DFT results

HSE06 run on Ga₄InMgO₈ (#216) (remark: doubtful: it includes the strain energy of another functional's geometry) finished: energy of mixing ΔE_mix (reference states: MgGa₅O₈ and MgIn₅O₈, both in space group F4̄3m) = -2.111 meV per atom